Calculated properties

Crystal  Symmetry  System  Theory  B-O bond distance at the defect site [angstrom]  O-C bond distance at the defect site [angstrom]  net integrated spin magnetization [μ_B]
4H-SiC  P63mc  B on Si's site next to interstitial O, 4H polytype, charge -1, Cs symmetry  r2SCAN  1.428  1.416  0